Computed values

Hf3SSe5 (P3m1) by DFT (LDA) (remark: doubtful: the gap is so narrow that the bands may be inverted) → me* 0.41 m_0
Ga2MnO4 (Fd-3m) by DFT-PBEsol → me* 0.27 m_0
BiLiK2Cl6 (P4/mmm) by DFT (LDA) → me* 0.19 m_0
In3ScO6 (R3) by mBJ → me* 0.37 m_0
W2S3Se (R3m) by PBE+D3(BJ) → me* 0.53 m_0
Bi2OSeCl2 (P-4m2) by PW91 → me* 0.29 m_0
TiAl2SrO6 (I-42m) by DFT-PBEsol → me* 1.32 m_0
Al2GaInO6 (R3) by DFT-r2SCAN → me* 0.30 m_0
TiO2 (P6222) by DFT-r2SCAN → me* 1.21 m_0 [observed: TiO2 (anatase, I41/amd): electron mass = 1 m_e (single crystal)]
CdSnO2 (P4/nmm), at 2 GPa by GLLB-SC → me* 0.58 m_0
ZnSiO3 (Ibam), -1% uniaxial strain along [010] by DFT (LDA) → me* 0.45 m_0
GaCuPCl (I2_12_12_1), -1% biaxial strain in the (001) plane by GLLB-SC (remark: doubtful) → me* 0.22 m_0
Ba2OTe (R-3m) by DFT (LDA) → me* 0.43 m_0
Sr3SiSe (P3m1), at 4 GPa by DFT-PBE → me* 0.28 m_0
SnZrSr2O6 (I4/m) by vdW-DF-cx → me* 0.49 m_0
wurtzite AlSb by DFT-PBEsol → me* 0.15 m_0 [observed: AlSb (F-43m): electron mass = 0.39 m_e (300 K)]